Computed values

According to PBEsol, a zinc dopant on an aluminum site (site 3 of 3) in orthorhombic Sc2InAl3N6 (Pmm2) (substituted fraction x = 1/12) (remark: doubtful: the moment doesn't fit the electron count, so bands are partly filled on this k-mesh) has a net spin moment of the cell of 0.623 μB and a largest spin moment on one atom of 0.096 μB.
According to r2SCAN, a neutral missing aluminum atom in trigonal BaSrAl4O8 (P-31m) (42-atom supercell) has a net spin moment of the cell of 3 μB and a largest spin moment on one atom of 0.706 μB.
At the r2SCAN level, a ruthenium dopant on an iridium site in rhombohedral BaIrRhCu (R3m) (substituted fraction x = 1/8) (remark: doubtful) shows a net spin moment of the cell of 9.569 μB.
At the LDA+U level, a sodium dopant on a nickel site in hexagonal barium nickelate (P63mc) (substituted fraction x = 1/6) shows a net spin moment of the cell of 3.001 μB and a largest spin moment on one atom of 0.228 μB.
According to BEEF-vdW, P substituting for O in Li2O (Pnma) (1 in 16) has a net spin moment of the cell of 0.999 μB and a largest spin moment on one atom of 0.315 μB.
At the rVV10 level, a titanium dopant on an indium site (site 2 of 2) in ε-indium monoselenide (substituted fraction x = 1/16) (remark: doubtful: the moment doesn't fit the electron count, so bands are partly filled on this k-mesh) shows a net spin moment of the cell of 0.778 μB and a largest spin moment on one atom of 0.561 μB.
According to r²SCAN+D3(BJ)-ATM, a phosphorus dopant on a zinc site (site 1 of 2) in alpha-zinc orthovanadate (substituted fraction x = 1/6) has a net spin moment of the cell of 3 μB and a largest spin moment on one atom of 1.122 μB.
At the HLE17 level, a neutral missing nitrogen atom in a sheet of CuC3NH4I (40-atom supercell) shows a net spin moment of the cell of 1 μB and a largest spin moment on one atom of 0.310 μB.
At the AK13 level, a neutral missing tantalum atom in tetragonal VTaO4 (I41md) (36-atom supercell) shows a net spin moment of the cell of 7 μB and a largest spin moment on one atom of 1.922 μB.
According to WC, a tin dopant on a phosphorus site in triclinic MgMn2P2O8F2 (P-1) (substituted fraction x = 1/4) has a net spin moment of the cell of 1 μB and a largest spin moment on one atom of 3.540 μB.
At the LAK level, a bismuth dopant on a tin site in rhombohedral magnesium hexafluorostannate (R-3) (substituted fraction x = 1/4) shows a net spin moment of the cell of 1 μB.
At the PBEsol+SOC level, a titanium dopant on a tungsten site in monoclinic calcium tungstate (C2/c) (substituted fraction x = 1/4) shows a net spin moment of the cell of 1.999 μB, a largest spin moment on one atom of 0.496 μB and a largest orbital moment on one atom, in size of 0.004 μB.
At the mBEEF level, a nitrogen dopant on an oxygen site in cubic Ba2ScAuO6 (Fm-3m) (substituted fraction x = 1/24) shows a net spin moment of the cell of 1 μB and a largest spin moment on one atom of 0.615 μB.
At the PBEsol level, a selenium dopant on a sulfur site (8-fold site) in tetragonal cerium disulfide (P4/nmm) (substituted fraction x = 1/16) (remark: doubtful: the cells may be in different spin or electronic states, so their differences needn't come from the stated change) shows a net spin moment of the cell of 1.558 μB.
At the PBEsol level, a germanium dopant on a nitrogen site (next to 1 Al and 3 Ga) in trigonal Ga5AlN4P2 (P3) (substituted fraction x = 1/12) (remark: doubtful) shows a net spin moment of the cell of 0.370 μB and a largest spin moment on one atom of 0.061 μB.
According to HSE06, a copper dopant on a chromium site in hexagonal CrSnO2 (P63/mmc) (substituted fraction x = 1/8) (remark: doubtful: the run may have ended in a false, metastable or unconverged electronic or spin state) has a net spin moment of the cell of 20.03 μB.